DFT results

We ran rev-vdW-DF2 on AlClI(ads) → AlI(ads) + Cl(ads) on Al-terminated Ni2Al3(10-11) and found that its r(Al···Cl) of the scissile bond in the transition structure is 2.90 angstrom, its absolute value of the transition-state imaginary frequency, frozen slab is 41 1/cm, its net charge on the adsorbate at the saddle point (Bader partitioning) is -0.79 e and its zero-point energy correction to the forward activation energy is -0.01 eV.